| formula | system | theory | remark | absolute energy difference between the two domains [eV] |
|---|---|---|---|---|
| 180° domain wall on (100) in ferroelectric orthorhombic Pca2_1 Hf0.5Zr0.5O2 with Mg substituted for Hf at the wall | tetragonal-reversed, polar-in-register wall, cations layered in alternating planes along c, charge -2, position (0, 0, 0) of the non-polar parent unit cell, one defect every 51 Å² of wall | r²SCAN on r²SCAN+rVV10 geometries | not checked against measurements; uncorrected for its images' field, which can attract the wall | 0.011 |
| 180° domain wall on (010) in ferroelectric orthorhombic Pca2_1 HfO2 with Al substituted for Hf at the wall | tetragonal pattern preserved, polar layers aligned, ε = -2% biaxial ⊥ polar axis, q = -1, site (0, 0, 0) in the non-polar parent cell, 52 Å² of wall per defect | LDA on r²SCAN+rVV10 geometries | not checked against measurements; uncorrected for its images' field, which can attract the wall | 0.000 |